DFT results

AsSe2 (space group C2) / vdW-DF3-opt2 / volume: 25 Å3/atom
LaCuSbO (space group P4/nmm), neutral O vacancy, O-rich / r2SCAN / defect formation enthalpy ΔHf: 5.0 eV
Ag2ZnP2S6 (space group C2/c) / HSE06+D3 / theoretical E_gap: 3.1 eV
YZrRu2(113) surface (space group P4/mmm) / r2SCAN / WF: 3.4 eV
Ti2Ge (space group Pnma) / r2SCAN / density: 5.66 g/cm3 / ΔE vs. competing phases: 37 meV per atom / cohesive energy per atom: 5.05 eV per atom / electronic density of states at the Fermi level N(EF): 0.49 per eV per atom
SrLa2O4 (space group Fd-3m) / HSE06 / volume: 20 Å3/atom
Zr5Au3(118) surface (space group P4/mmm) / r2SCAN / WF: 3.5 eV
zinc hexafluorotitanate (ZnTiF6) (space group R-3) / DD-r2SCANH with spin-orbit coupling / theoretical E_gap: 9.5 eV
Sr2Sb2O7 (space group Imma) / DD-r2SCANH with spin-orbit coupling / DD-r²SCANH direct–fundamental gap difference Eg,dir − Eg: 0.33 eV
pyrochlore lanthanum hafnate (space group Fd-3m) / r2SCAN, Reuss's bound at 300 K / bulk modulus (Reuss bound) at 300 K calculated with r²SCAN: 168.9 GPa
La2MgRh4Ge3 (space group P-4m2) / r2SCAN / density: 8.21 g/cm3 / ΔE vs. competing phases: 2 meV per atom / cohesive energy per atom: 5.19 eV per atom / electronic density of states at the Fermi level N(EF): 0.68 per eV per atom
PuNi3-type YNi3 / r2SCAN / theoretical E_gap: 0.0 eV
hexagonal zirconium monoxide / PBEsol / theoretical E_gap: 0.0 eV
Ag2HgSiSeS3 (space group Pc) / r2SCAN+rVV10 / bulk elastic modulus: 50 GPa
Cu9Al27As17NSe18 (space group Pmm2) / r2SCANh / theoretical Eg (with SOC): 1.62 eV / density: 4.26 g/cm3 / ΔE vs. competing phases: 37 meV per atom
BaCu2GeS4 (space group P3121), (10-10) surface / r2SCAN+rVV10 / surface energy γ: 0.7 J/m^2
ordered Hf0.5Zr0.5Rh (space group Cmcm) / r2SCAN / orientationally averaged coefficient of linear thermal expansion αL at 300 K from fully quasiharmonic r²SCAN calculations: 7.7 10⁻⁶/K / proportion of the positive part of the thermal expansion coefficient α at 300 K cancelled by phonons with Grüneisen parameter γ < 0, from the r2SCAN functional: 0.00 %
AcPdSi3 (space group I4mm) / r2SCAN / {001} Wulff area fraction: 0.0 %
MnRhGe(101) surface (space group Pnma) / r2SCAN / surface energy γ: 1.4 J/m^2
CaBiTaO5(21-1) surface (space group P2_1/c) / r2SCAN / ionization potential: 6.3 eV
BaGeO3 (space group P21/c) / HSE06 / theoretical E_gap: 5.2 eV
Sc2TiPt3(110) surface (space group Immm) / r2SCAN / surface energy γ: 1.6 J/m^2
CuGePS (space group Pca2_1) / HSE06 / theoretical minimum vertical gap between the valence and conduction bands: 1.57 eV / theoretical Eg (with SOC): 1.27 eV
Cr8Ru (space group I4/mmm) / PBEsol (remark: the magnetic order is undecided) / maximum local magnetic moment: 0.42 μ_B / μ_0M_s: 0.00 T / magnitude of the spin polarisation of the Fermi-level density of states: 0.00 % / energy change from FM to the most stable non-FM ordering: -1 meV per magnetic atom